| Compound | Symmetry | Theory | Result | experiment |
|---|---|---|---|---|
| Mg₃SeS₂ | Cc | hybrid DFT (HSE06) | calculated least direct gap 4.14 eV | - |
| Cd₂Ge₂AsP₃ | C2 | strained cells' levels (r²SCAN, without spin-orbit coupling) | electrons' deformation potential 7.6 eV | - |
| C-type lutetium(III) oxide | - | hybrid DFT (HSE06) | calculated least direct gap 5.32 eV; density 9.42 g/cm³; energy above competing phases -650 meV/atom | band gap 5.8 eV (cubic), density 9.42 g/cm³ (cubic, 293 K) |
| ZnAl₂GeN₄ | Pmn2₁ | DD-r²SCANH with spin-orbit coupling | calculated band gap 5.1 eV | - |